DFT results

We ran SevenNet-0 (machine-learned potential) on Y₂HfO₅ (No. 15) and found that its formation energy from the elements is -3.57 eV atom⁻¹.
We ran r²SCAN on Cs₄Sr₄AsPBi₂ (No. 107) (remark: doubtful) and found that its harmonic average of the effective mass of holes over crystal directions is 0.944 mₑ.